Computed values

1. rutile SnO2 [P42/mnm], Co on Sn's site, net spin 2 μB at charge +1 and 1 μB at charge 0: DFT-r2SCAN (remark: the spin is unsure; one charge would lose its carrier to a band; such values missed their lab check) effective phonon energy ħΩ in charge state +1, along the +1/0 configuration coordinate 34 meV, relaxation energy in charge state 0, from the equilibrium geometry of charge state +1 0.54 eV, Huang–Rhys S of the final charge state 0 after a vertical transition at the geometry of charge state +1 11, effective phonon energy ħΩ in charge state 0, along the +1/0 configuration coordinate 37 meV, emission FWHM at 0 K for electron capture in charge state +1 0.42 eV
2. monoclinic InGaZnO₄ [P2/m], complex formed by a substitutional Li impurity at the Zn site and a substitutional Sn impurity at the Ga site, cation-ordered cell, M = 1 μB at charge +1, M = 0 μB at charge 0: HISS (remark: such values missed their lab check) effective phonon energy ħΩ in charge state +1, along the +1/0 configuration coordinate 30 meV, relaxation energy in charge state 0, from the equilibrium geometry of charge state +1 1.44 eV, Huang–Rhys S of the final charge state 0 after a vertical transition at the geometry of charge state +1 39, effective phonon energy ħΩ in charge state 0, along the +1/0 configuration coordinate 33 meV, emission FWHM at 0 K for electron capture in charge state +1 0.55 eV
3. HfZrO4 [Pc], vacancy of O next to a vacancy of Zr, on the O site with 1 Hf + 2 Zr neighbours at a mean 2.11 Å, net spin 1 μB at charge +1 and 0 μB at charge 0, in a metastable form at charge +1: DFT-r2SCAN (remark: such values missed their lab check) effective phonon energy ħΩ in charge state +1, along the +1/0 configuration coordinate 26 meV, relaxation energy in charge state 0, from the equilibrium geometry of charge state +1 1.20 eV, Huang–Rhys S of the final charge state 0 after a vertical transition at the geometry of charge state +1 32, effective phonon energy ħΩ in charge state 0, along the +1/0 configuration coordinate 32 meV, emission FWHM at 0 K for electron capture in charge state +1 0.56 eV
4. α-Al₂O₃, substitutional Sc impurity at the Al site, net spin moment: 1 μB for charge +1, 0 μB for charge 0: HISS (remark: such values missed their lab check) effective phonon energy ħΩ in charge state +1, along the +1/0 configuration coordinate 54 meV, relaxation energy in charge state 0, from the equilibrium geometry of charge state +1 1.89 eV, Huang–Rhys S of the final charge state 0 after a vertical transition at the geometry of charge state +1 28, effective phonon energy ħΩ in charge state 0, along the +1/0 configuration coordinate 61 meV, emission FWHM at 0 K for electron capture in charge state +1 0.83 eV
5. zinc-blende GaAs [F-43m], Be on Ga's site next to a vacancy of Ga, net spin 2 μB at charge -2 and 1 μB at charge -3: DD-r²SCAN (remark: the pair isn't bound at some charges; such values missed their lab check) effective phonon energy ħΩ in charge state -2, along the -2/-3 configuration coordinate 11 meV, relaxation energy in charge state -3, from the equilibrium geometry of charge state -2 0.21 eV, Huang–Rhys S of the final charge state -3 after a vertical transition at the geometry of charge state -2 15, effective phonon energy ħΩ in charge state -3, along the -2/-3 configuration coordinate 13 meV, emission FWHM at 0 K for electron capture in charge state -2 0.14 eV
6. zinc-blende ZnTe, Zn-site vacancy, net spin moment: 1 μB for charge -1, 0 μB for charge -2: HISS (remark: such values missed their lab check) effective phonon energy ħΩ in charge state -1, along the -1/-2 configuration coordinate 9 meV, relaxation energy in charge state -2, from the equilibrium geometry of charge state -1 0.27 eV, Huang–Rhys S of the final charge state -2 after a vertical transition at the geometry of charge state -1 23, effective phonon energy ħΩ in charge state -2, along the -1/-2 configuration coordinate 11 meV, emission FWHM at 0 K for electron capture in charge state -1 0.14 eV
7. beta-Ga₂O₃ [C2/m], complex formed by a substitutional N impurity at the O site and a Ga-site vacancy, Ga site: 4-fold O coordination, mean distance 1.84 Å, O site: 3-fold Ga coordination, mean distance 1.91 Å, net moment 1 μB (q = +3) and 0 μB (q = +2), metastable geometry for q = +2: DFT-r2SCAN (remark: one charge is never the lowest (negative U); the same atoms are lower as another defect; it has rearranged away from the named sites; such values missed their lab check) effective phonon energy ħΩ in charge state +3, along the +3/+2 configuration coordinate 81 meV, relaxation energy in charge state +2, from the equilibrium geometry of charge state +3 2.20 eV, Huang–Rhys S of the final charge state +2 after a vertical transition at the geometry of charge state +3 48, effective phonon energy ħΩ in charge state +2, along the +3/+2 configuration coordinate 43 meV
8. baddeleyite-type HfO₂, complex formed by a substitutional Ba impurity at the Hf site and a substitutional F impurity at the O site, O site with 3 Hf ligands, mean bond length 2.08 Å, net spin moment 1 μB when the charge is +2 and 0 μB when it is +1: DFT-r2SCAN (remark: one charge would lose its carrier to a band; such values missed their lab check) effective phonon energy ħΩ in charge state +2, along the +2/+1 configuration coordinate 20 meV, relaxation energy in charge state +1, from the equilibrium geometry of charge state +2 1.21 eV, Huang–Rhys S of the final charge state +1 after a vertical transition at the geometry of charge state +2 36, effective phonon energy ħΩ in charge state +1, along the +2/+1 configuration coordinate 28 meV, emission FWHM at 0 K for electron capture in charge state +2 0.56 eV